Within r2SCAN+D4, neutral V_Al (site 2 of 4) in InGaAl4P6 (P3m1) (36-atom supercell) is found to have a total spin magnetic moment of the cell of 2.995 μB and a highest spin moment of any atom of 0.395 μB. MoRh2Al (P4/mmm) was studied in PBEsol+U, where its DOS near EF (about ±0.4 eV) equals 0.372 states/eV per atom. AuCuNi3Sn2(010) surface (Cm) (film 3.9 angstroms in thickness) was studied in DFT-PBEsol, where its surface energy γ equals 1.24 J m-2. Within r2SCAN+SOC, the (110) surface of AgCuIn2Bi2 (F222) (7.2 Å film) (remark: doubtful) is found to have a DOS near EF (about ±0.2 eV) of 0.401 states/eV per atom. WMo2CrN4(11-20) surface (P-6m2) (film 7.0 angstroms in thickness) was studied in DFT-HSE06 (remark: doubtful: it includes the strain energy of another functional's geometry), where its surface energy γ equals 2.54 J m-2. Sc4Zn3Al(11-20) surface (R-3m) (film 11.7 angstroms in thickness) was studied in DFT-HSE06, where its DOS near EF (about ±0.2 eV) equals 0.697 states/eV per atom. Substitutional vanadium on the Ta site in TaO2F (Ima2) (1/8 substitution) was studied in DFT-PBEsol, where its a equals 5.621 angstrom, its unit cell dimension b equals 5.632 angstrom, its lattice constant c equals 7.562 angstrom, its mean distance between the dopant and its 6 nearest neighbours equals 1.963 angstrom and its relative change in volume per atom equals -1.523 %. Ga6Se5S (P3m1) was studied in r2SCAN+D3(BJ), where its a equals 3.727 angstrom and its lattice constant c equals 23.97 angstrom. CaGeTe2 (Pm) was studied in PBEsol0, where its computed maximum gap around the Fermi energy equals 1.875 eV and its computed HOMO-LUMO gap equals 1.875 eV. Neutral N_i in NiHg4 (Im-3m) (25-atom supercell) was studied in HISS, where its DOS near EF (about ±0.4 eV) equals 0.244 states/eV per atom. Within DFT-PBEsol, Cr3Fe(0001) surface (R-3m) (film 4.0 angstroms in thickness) is found to have a magnetic moment of 0.50 μB/atom. Hf_Zr (site 1 of 3) in Zr6TiC7 (C2/m) (1/18 substitution) was studied in r2SCAN+SOC (remark: doubtful: it includes the strain energy of another functional's geometry), where its ΔE_sub equals -0.14 eV. Within r2SCAN+D3(BJ), P substituting for O (next to 1 Ge and 2 Zr) in Zr2TiGeO8 (Cmmm) (1 in 32) (remark: doubtful: it includes the strain energy of another functional's geometry) is found to have a ΔE_sub of 7.45 eV. BeGeN2(010) surface (Pna2_1) (film 5.9 angstroms in thickness) was studied in vdW-DF2, where its ionisation energy equals 6.48 eV. Within DFT-r2SCAN, ScAgSn(11-20) surface (P-6m2) (film 7.0 angstroms in thickness) is found to have a DOS near EF (about ±0.2 eV) of 0.711 states/eV per atom. Zr2NiP2(10-10) surface (P6_3/mmc) (film 13.0 angstroms in thickness) was studied in optPBE-vdW, where its DOS near EF (about ±0.2 eV) equals 0.374 states/eV per atom. Within DFT-PBEsol, neutral V_S in Ti4SiC2S (P-6m2) (32-atom simulation cell, with respect to the elemental phases) is found to have an E_f of 3.71 eV. Within DFT-HSE06, Ge2Sb4STe7 (Cm) is found to have a computed HOMO-LUMO gap of 0.124 eV. Ag_Ir (next to 12 Ir) in NbIr7 (Fm-3m) (1/28 substitution) was studied in r2SCAN+SOC (remark: doubtful: it includes the strain energy of another functional's geometry), where its ΔE_sub equals 1.13 eV. Neutral V_Mo (next to 6 Mo and 2 Ti) in TiMo8 (I4/mmm) (27-atom supercell) was studied in DFT-PBEsol, where its DOS near EF (about ±0.4 eV) equals 0.722 states/eV per atom. RhCu8 (I4/mmm) was studied in TM, where its DOS near EF (about ±0.4 eV) equals 0.481 states/eV per atom. MgLa2O4(110) surface (Cmce) (film 7.5 angstroms in thickness) was studied in DFT (LDA), where its computed Eg equals 3.05 eV. Within DFT-HSE06, CsTlCu2Cl4 (I222) is found to have a computed direct band gap of 4.346 eV. NbCoP (P31m) was studied in DFT-HSE06, where its DOS near EF (about ±0.4 eV) equals 0.474 states/eV per atom. Ca3NiIn3Ge2(10-10) surface (P-62m) (film 12.6 angstroms in thickness) was studied in r2SCAN+rVV10, where its DOS near EF (about ±0.2 eV) equals 0.504 states/eV per atom. Within BEEF-vdW, Sc4ZrRh(110) surface (C2/m) (film 12.6 angstroms in thickness) is found to have a DOS near EF (about ±0.2 eV) of 1.182 states/eV per atom. Within rVV10, ordered In0.625Ga0.375Se (Pm) is found to have a bulk modulus K of 29 GPa. Y_Hf (site 1 of 2) in ordered Hf0.5Ti0.5S1.5Se0.5 (P-1) (1/4 substitution) was studied in rVV10 (remark: doubtful: it relaxed to a cell whose proportions differ from the given one's by over 8%), where its DOS near EF (about ±0.4 eV) equals 0.263 states/eV per atom. Within DFT-PBEsol, CdBiS2Cl (C2/m) is found to have a vt (polycrystal) of 1.880 km s⁻¹ and a Debye temperature ΘD from the average sound velocity of 218.9 K. Within DFT-HSE06, the (100) surface of BaRu2O6 (Pbam) (6.0 Å film) is found to have a DOS near EF (about ±0.2 eV) of 0.224 states/eV per atom. Within SevenNet-0 (machine-learned potential), Sc_Ti (next to 4 Bi and 8 Ti) in Ti7Bi (I4/mmm) (1/28 substitution) is found to have a ΔE_sub of -0.23 eV. Within DFT-PBEsol, Mg2Hf2Ti(110) surface (I4/mmm) (film 4.2 angstroms in thickness) is found to have a DOS near EF (about ±0.2 eV) of 1.214 states/eV per atom.